DFT results

Calculations on ordered Sr4CdInSn1.5Si0.5 [Fmm2, orthorhombic] with DFT (PBEsol) yield a Sr4CdInSi2–Sr4CdInSn2 mixing energy (Pmm2 endmembers as reference) of 4.671 meV per atom.